Computed values

Q: What does HSE06 hybrid DFT give for Rb2LiRuF6 (No. 225)?
A: The computed least direct gap is 2.67 eV.